First-principles data

Crystal, Space group, System, Functional, Surface energy per unit area [J m⁻²]
BaPdP(110) slab, P2_13, -, r2SCAN, 0.71
hexagonal copper(II) sulfide(11-20) slab, -, -, r2SCAN, 0.48
Au2Be(001) slab, I4/mcm, alt. termination, PBE, 0.93
La3Tl, Pm-3m, (100) surface, PBE, 0.76